{"formula": "non-crystalline InGaZnO4", "case": "O atom (of a hydroxyl; neighbours Ga at 1.87 Å (which has 4 O), Zn at 2.09 Å (4 O), Zn at 2.09 Å (4 O); H at 1.000 Å; 1.0 Å from the defect) at interstitial H (charge +1; as a hydroxyl; nearest metals Ga at 2.5 Å, Zn at 2.5 Å, Zn at 2.5 Å, Zn at 2.6 Å and Ga at 3.0 Å), broadening of 1 eV, energy axis shifted so the ZnO peak matches experiment", "xc": "LAK with a full core hole on r²SCAN geometries", "remark": "not checked against measurements; a learned potential made the glass", "absorption cross-section at the only O K-edge peak [Mb]": 1.71}